Simulation summary

Within r²SCAN+rVV10, a CuInP2S6-type monolayer of AgBiP2Se6 in its polar form (the polar form is taken with its dipole pointing up, doped by two symmetric gates, carriers at 300 K, atoms held fixed, steps are vacuum above minus below, each extrapolated to the plane midway between the outermost atoms) (remark: not checked against measurements) is found to have a Δφ (10×10¹³ holes/cm²) of 58.9 mV, a Δφ (3×10¹³ holes/cm²) of 73.0 mV, a Δφ (1×10¹³ holes/cm²) of 76.7 mV, a potential step at charge neutrality of 78.3 mV, a ΔV at n_e = 1×10¹³ cm⁻² of 80.0 mV and a ΔV at n_e = 3×10¹³ cm⁻² of 82.2 mV.